Computed values

At the r2SCAN+rVV10 level, a Zn atom (in C2H5Zn; bonded to C, and to 3 Ru of the surface) of the adsorbed product of the step ZnEt2 → ZnEt* + Et* on adsorbate-free Ru(0001) (at a coverage of 0.99/nm²) (remark: the product may have lower forms) shows a Zn-C bond distance of 1.96 Å, a shortest adsorbate–surface Zn–Ru distance of 2.63 Å, a d_max(Zn–Ru_surf) of 2.69 Å and a vertical position with respect to the top non-H surface atom prior to adsorption of 2.1 Å.
According to r2SCAN+rVV10, a Zn atom (in CH3Zn; bonded to C, and to 3 Cu of the surface) of reacted ZnMe2 (split into CH3Zn (on Cu) and CH3 (on Cu)) on adsorbate-free Cu(111) (at a coverage of 1.14/nm²) (remark: other products may be lower) has a Zn-C bond distance of 1.94 Å, a shortest adsorbate–surface Zn–Cu distance of 2.46 Å, a d_max(Zn–Cu_surf) of 2.49 Å and a vertical position with respect to the top non-H surface atom prior to adsorption of 2.0 Å.
At the r2SCAN+rVV10 level, a Zn atom (in C2H5Zn; bonded to C, and to 2 O of the surface) of the adsorbed product of the step O-H* + ZnEt2 → O-ZnEt* + C2H6 on hydroxylated (0001) surface of wurtzite ZnO with 5.6 bridging OH groups per nm² (at a coverage of 0.92/nm²) (remark: the slab has an unscreened polarization field; the product may have lower forms) shows a Zn-C bond distance of 1.96 Å, a shortest adsorbate–surface Zn–O distance of 1.87 Å, a d_max(Zn–O_surf) of 2.02 Å and a vertical position with respect to the top non-H surface atom prior to adsorption of 1.2 Å.
According to r2SCAN+rVV10, a Zn atom (in C2H5Zn; bonded to C, and to Ge of the surface) of reacted ZnEt2 (split into C2H5Zn (on Ge) and C2H5 (on Ge)) on Ge(100)-p(2×2) (clean, buckled dimers) (at a coverage of 0.78/nm²) (remark: other products may be lower) has a Zn-C bond distance of 1.94 Å, a r(Zn_ads–Ge_surf) of 2.36 Å and a vertical position with respect to the top non-H surface atom prior to adsorption of 1.5 Å.